When Ga₄Zn₃N₆ [Pnnm] is calculated with HSE, the calculated minimum vertical gap between the valence and conduction bands is 1.72 eV.
We ran HSE on Ga₃Si₆P₃N₁₆ [P1] and found that its calculated minimum vertical gap between the valence and conduction bands is 5.91 eV.